First-principles data

RuIr7 [Fm-3m]
functional: DFT (r2SCAN)
density of states within about 0.4 eV of the Fermi level: 0.913 states/eV per atom